[r2SCAN+rVV10] Cl8Pb2Ru in #12: mean net atomic charge of Pb from Bader analysis = 1.37 e, mean net atomic charge of Ru from Bader analysis = 1.41 e, mean net atomic charge of Cl from Bader analysis = -0.52 e
[r2SCAN meta-GGA] S6Se2V5 in #12: shear modulus of elasticity = 48.3 GPa, Young's modulus E = 118 GPa, Poisson's ratio (μ) = 0.22, ρ_calc = 4.23 g/cm^3, bulk modulus of elasticity = 69.3 GPa, elastic anisotropy index Aᵁ = 0.31